Simulation summary

* low-cristobalite SiO₂(101) carrying 4.9 single (Q³) SiOH groups per 100 Å², reaction O-H* + SnI4 → O-SnI3* + HI (first ligand exchange), 1.63 nm² cell: HSE06-D3(BJ)//r²SCAN+rVV10 with a ωB97M-V cluster correction (remark: not checked against measurements) pre-reaction adsorption energy (negative = energetically favorable) -0.94 eV, overall reaction energy ΔE (isolated reactants → isolated products) 0.22 eV, ΔE_rxn from separated reactants to products still adsorbed on the surface -0.17 eV, energy of desorption of the volatile reaction product 0.38 eV
* otherwise saturated H/Si(001)-(2×1) surface, reaction In(CH3)3(g) → In(CH3)2* + CH3* (dissociative adsorption) at the two atoms of one dimer (bare Si and bare Si), 2.36 nm² cell: rev-vdW-DF2//r²SCAN+rVV10 (remark: not checked against measurements) pre-reaction adsorption energy (negative = energetically favorable) -0.83 eV, reaction energy relative to the separated reactants -3.03 eV
* clean GaAs(110), reaction Al(CH3)3(g) → Al(CH3)2* + CH3* (dissociative adsorption; Al(CH3)2 goes to the Ga atom and CH3 to the As atom) at two top atoms that face each other across a trough (bare Ga and bare As), 1.35 nm² cell: HSE06-D3(BJ)//r²SCAN+rVV10 (remark: not checked against measurements) ΔE_ads before reaction (negative if bound) -1.42 eV, reaction energy relative to the separated reactants -0.19 eV
* H-covered InP(001)-2×2, reaction GaCl3(g) + H* → GaCl2* + HCl(g) (exchange with a surface group; the molecule's Cl atom bonds to the surface group's H atom, and the rest of the molecule stays on the surface) at a surface P atom, one H on each dimer, 1.39 nm² cell: ωB97M-V//r²SCAN+rVV10 (remark: not checked against measurements) ΔE_ads before reaction (negative if bound) -1.93 eV, reaction energy ΔE, separated reactants → separated products 0.33 eV, reaction energy to the adsorbed product state, referenced to the separated reactants, before desorption -0.01 eV, desorption energy of the volatile product 0.34 eV
* OH-terminated anatase TiO₂(001) with 4.7 terminal OH groups per nm², reaction O-H* + AlMe2(OiPr) → O-AlMe(OiPr)* + CH4 (first ligand exchange), 1.28 nm² cell: HSE06-D3(BJ)//r²SCAN+rVV10 (remark: not checked against measurements) ΔE_ads before reaction (negative if bound) -2.26 eV, reaction energy ΔE, separated reactants → separated products -2.95 eV, reaction energy ΔE, separated reactants → separated products, at the most favorable site found -3.53 eV, reaction energy to the adsorbed product state, referenced to the separated reactants, before desorption -3.14 eV, desorption energy of the volatile product 0.19 eV
* bare Ir(111), reaction SiMe3(NMe2) → SiMe3* + NMe2* (dissociative adsorption), 1.02 nm² cell: RPBE//r²SCAN+rVV10 (remark: not checked against measurements; a structure isn't fully relaxed) ΔE_ads before reaction (negative if bound) 0.68 eV, reaction energy relative to the separated reactants 0.89 eV
* amorphous Ta₂O₅ surface with 4.7 OH groups per square nanometer, reaction O-TiCl3* + H2O → O-TiCl2(OH)* + HCl (co-reactant's ligand exchange; following O-H* + TiCl4 → O-TiCl3* + HCl; the grafted Ti is bonded to two O and one OH of the surface), 1.27 nm² cell: RPBE//r²SCAN+rVV10 (remark: not checked against measurements; one patch of a glass that a learned potential made) pre-reaction adsorption energy (negative = energetically favorable) -0.37 eV, overall reaction energy ΔE (isolated reactants → isolated products) 0.15 eV, ΔE_rxn (separated reactants → separated products, best site found) 0.05 eV, ΔE_rxn from separated reactants to products still adsorbed on the surface 0.00 eV, energy of desorption of the volatile reaction product 0.16 eV
* five-coordinate site of α-AlF₃(011̄2), ligand transfer F* + HCl → Cl* + HF, which hands Cl to a top Al atom (originally bonded to 5 F), 1.92 nm² cell: r²SCAN+rVV10 (remark: not checked against measurements) adsorption energy of the reactant in the initial state, negative when bound -1.11 eV